Boltzmann equation in r2SCAN+U predicts that pyrochlore Lu2V2O7 (temperature: 300) has a mean width of the phonons, as a share of their frequency, in r2SCAN+U at 300 K of 14.2 %.
Boltzmann equation in r2SCAN+U predicts that Ag2Mg2Fe(AsO4)3 [C2/c] (temperature: 300) has a mean width of the phonons, as a share of their frequency, in r2SCAN+U at 300 K of 2.5 % and a share of the lattice thermal conductivity that is tunnelling between modes at 300 K by the Boltzmann equation in r2SCAN+U of 30.55 %.
Boltzmann equation in r2SCAN+U predicts that Cs2Ni2Mo3O12 [P213] (temperature: 300) has a mean width of the phonons, as a share of their frequency, in r2SCAN+U at 300 K of 5.1 % and a share of the lattice thermal conductivity that is tunnelling between modes in r2SCAN+U at 300 K of 58 %.
Boltzmann equation in r2SCAN+U gives Ag2 Fe1 O12 P3 Zn2 [C2/c] (temperature: 300) a mean width of the phonons, as a share of their frequency, in r2SCAN+U at 300 K of 4.1 % and a share of the lattice thermal conductivity that is tunnelling between modes at 300 K by the Boltzmann equation in r2SCAN+U of 44.12 %.
Boltzmann equation in r2SCAN+U gives Mg8 Ni5 O14 [P-1] (temperature: 300) a mean width of the phonons, as a share of their frequency, in r2SCAN+U at 300 K of 1.2 % and a share of the lattice thermal conductivity that is tunnelling between modes at 300 K by the Boltzmann equation in r2SCAN+U of 7.17 %.
Boltzmann equation in r2SCAN+U gives Na2 Ni1 O4 Pb1 [Pbcm] a mean width of the phonons, as a share of their frequency, in r2SCAN+U at 300 K of 2.6 %.
Boltzmann equation in r2SCAN+U gives O11 Ti4 V2 [P-1] (temperature: 300) a mean width of the phonons, as a share of their frequency, in r2SCAN+U at 300 K of 3.6 % and a share of the lattice thermal conductivity that is tunnelling between modes in r2SCAN+U at 300 K of 27 %.
Boltzmann equation in r2SCAN+U predicts that Ni2 O3 [C2/m] (temperature: 300) has a mean width of the phonons, as a share of their frequency, in r2SCAN+U at 300 K of 0.8 % and a share of the lattice thermal conductivity that is tunnelling between modes at 300 K by the Boltzmann equation in r2SCAN+U of 0.80 %.
Boltzmann equation in r2SCAN+U gives Gd7 Mo7 O30 [R-3] (temperature: 300) a mean width of the phonons, as a share of their frequency, in r2SCAN+U at 300 K of 3.2 % and a share of the lattice thermal conductivity that is tunnelling between modes at 300 K by the Boltzmann equation in r2SCAN+U of 37.22 %.
Boltzmann equation in r2SCAN+U predicts that Fe2 K1 O6 Sb1 [R-3] (temperature: 300) has a mean width of the phonons, as a share of their frequency, in r2SCAN+U at 300 K of 2.2 % and a share of the lattice thermal conductivity that is tunnelling between modes at 300 K by the Boltzmann equation in r2SCAN+U of 4.20 %.
Boltzmann equation in r2SCAN+U predicts that Cu3WO6 [Pa-3] (temperature: 300) has a mean width of the phonons, as a share of their frequency, in r2SCAN+U at 300 K of 5.5 % and a share of the lattice thermal conductivity that is tunnelling between modes in r2SCAN+U at 300 K of 33 %.
Boltzmann equation in r2SCAN+U gives Mn1 O6 V2 [C2/m] (temperature: 300) a mean width of the phonons, as a share of their frequency, in r2SCAN+U at 300 K of 4.3 % and a share of the lattice thermal conductivity that is tunnelling between modes at 300 K by the Boltzmann equation in r2SCAN+U of 14.79 %.